Computed values

PtCu2 (Immm, orthorhombic), (010) slab, t_film = 9.2 Å | r²SCAN | DOS within ~0.2 eV of EF: 0.501 states/eV per atom
TiNbO4, (100) film, about 10 Å thick ({110} on the underlying tetragonal axes), with S for the outermost O | GGA-PBEsol | DOS within ~0.2 eV of EF: 0.520 states/eV per atom | spin polarization ratio near the Fermi energy: 18.38 % | maximum spin magnetic moment on a single atom: 0.529 μ_B
MoTe2 (P21/m), sheet, 2 layers | LDA (remark: doubtful) | DOS within ~0.2 eV of EF: 0.284 states/eV per atom
LaSb2 (Cmce, orthorhombic), (110) slab, t_film = 6.7 Å | GGA-PBE | DOS within ~0.2 eV of EF: 0.384 states/eV per atom
NaBi, (110) film, slab thickness ca. 12 Å, Miller indices {100} in the underlying cubic lattice, Ag substitution at the outermost Na positions | LDA (remark: doubtful) | DOS within ~0.2 eV of EF: 0.567 states/eV per atom
Pt3S2Se4 (C2/m), (010) surface, 7.4 Å film | GGA-PBEsol | DOS within ~0.2 eV of EF: 0.417 states/eV per atom
TaNbC2 (P-6m2, hexagonal), (11-20) slab, t_film = 5.6 Å | GGA-PBE | DOS within ~0.2 eV of EF: 0.266 states/eV per atom
NiSi2 (I4/mcm, tetragonal), (100) slab, t_film = 5.5 Å | GGA-PBE | DOS within ~0.2 eV of EF: 0.287 states/eV per atom
CuAuSn (I4/mmm, tetragonal), (001) slab, t_film = 6.5 Å | LDA | DOS within ~0.2 eV of EF: 0.329 states/eV per atom
LiAg3 (I4/mmm, tetragonal), (100) slab, t_film = 6.0 Å | GGA-PBEsol (remark: doubtful) | DOS within ~0.2 eV of EF: 0.375 states/eV per atom
TiMo2 (Fmmm, orthorhombic), (010) slab, t_film = 11.4 Å | GGA-PBE | DOS within ~0.2 eV of EF: 1.115 states/eV per atom
NbWCN (P3m1, trigonal), (11-20) slab, t_film = 7.3 Å | r2SCAN+SOC | DOS within ~0.2 eV of EF: 0.506 states/eV per atom
TiNiSi2 (Pmn2_1, orthorhombic) | WC | DOS within ~0.2 eV of EF: 0.364 states/eV per atom
Co3B (Pnma), (010) surface, 9.8 Å film | r²SCAN | DOS within ~0.2 eV of EF: 0.709 states/eV per atom | spin polarization ratio near the Fermi energy: -63.08 % | maximum spin magnetic moment on a single atom: 1.647 μ_B
CrMn3Te4 (P-3m1, trigonal) | GGA-PBE (remark: not the ground state) | DOS within ~0.2 eV of EF: 0.868 states/eV per atom | spin polarization ratio near the Fermi energy: -15.03 % | maximum spin magnetic moment on a single atom: 3.524 μ_B
HfWO4 (I-4m2, tetragonal), (100) slab, t_film = 8.1 Å | GGA-PBE | DOS within ~0.2 eV of EF: 0.481 states/eV per atom
VW2CN2 (Amm2, orthorhombic), (010) slab, t_film = 7.1 Å | GGA-PBEsol | DOS within ~0.2 eV of EF: 0.531 states/eV per atom
AgIn (C2/m, monoclinic), (100) slab, t_film = 7.2 Å | GGA-PBEsol | DOS within ~0.2 eV of EF: 0.350 states/eV per atom
Pd2GeSi (Pmn2_1, orthorhombic), (100) slab, t_film = 3.5 Å | GGA-PBE | DOS within ~0.2 eV of EF: 0.465 states/eV per atom
BaPtSi3 (I4mm), (100) surface, 8.8 Å film | GGA-PBEsol | DOS within ~0.2 eV of EF: 0.422 states/eV per atom
InP, (110) film, ≈10 Å thick, In → Ga substitution at the outermost In sites | WC (remark: doubtful) | DOS within ~0.2 eV of EF: 0.525 states/eV per atom
In2GaAl3As6 (C2/m, monoclinic), (100) slab, t_film = 6.8 Å | LDA | DOS within ~0.2 eV of EF: 0.276 states/eV per atom
B2 RuAl (Pm-3m, cubic), (110) slab, t_film = 10.6 Å | revPBE | DOS within ~0.2 eV of EF: 0.984 states/eV per atom
PtTe2, (10-10) film, with a thickness of about 14 Å | GGA-PBE | DOS within ~0.2 eV of EF: 0.401 states/eV per atom
Cu3Sn (P63/mmc), (0001) surface, 8.6 Å film | GGA-PBEsol | DOS within ~0.2 eV of EF: 0.282 states/eV per atom
Li2Mg4CoAu (R-3m, rhombohedral), (11-20) slab, t_film = 11.3 Å | WC | DOS within ~0.2 eV of EF: 0.561 states/eV per atom
VFe, (110) film, about 10 Å thick, with Al for the outermost V | GGA-PBEsol | DOS within ~0.2 eV of EF: 0.622 states/eV per atom | spin polarization ratio near the Fermi energy: -0.41 % | maximum spin magnetic moment on a single atom: 1.044 μ_B
Ta3GeSi5 (C2, monoclinic), (001) slab, t_film = 6.6 Å | GGA-PBE | DOS within ~0.2 eV of EF: 0.772 states/eV per atom
HfTiN (Cmmm, orthorhombic), (100) slab, t_film = 13.9 Å | GGA-PBEsol | DOS within ~0.2 eV of EF: 0.614 states/eV per atom
Li9Al4 (P-1), (110) surface, 13.0 Å film | GGA-PBE | DOS within ~0.2 eV of EF: 0.408 states/eV per atom
hexagonal diamond Sn, (0001) slab, hydrogen-terminated film, 11.4 Å thick | GGA-PBEsol | DOS within ~0.2 eV of EF: 0.028 states/eV per atom | surface formation energy with respect to the bulk and H2 molecules: 0.373 J m-2
TiAu4 (I4/m, tetragonal), (110) slab, t_film = 13.6 Å | GGA-PBE | DOS within ~0.2 eV of EF: 0.505 states/eV per atom